First-principles data

Crystal	Space group	Case	Theory	Magnetic moment [μB per atom]
Cr1 I1 P1	R3m	freestanding sheet, 4-layer stack	PBE	0.67